Calculated properties

Calculations on an In atom (bonded to 5 O; 3.72 Å from the defect) at an O vacancy (charge 0; the missing O was bonded to 1 In and 2 Ga; nearest metals Ga at 1.5 Å, In at 1.9 Å, Ga at 2.2 Å, Ga at 3.4 Å and Ga at 3.5 Å) in amorphous InGaZnO_x (In/Ga/Zn molar ratio 3/2/1) with LAK on r2SCAN geometries (remark: such values missed their lab check, which had only other elements; a learned potential made the glass) yield a quadrupole coupling C_Q of ¹¹⁵In of 234 MHz.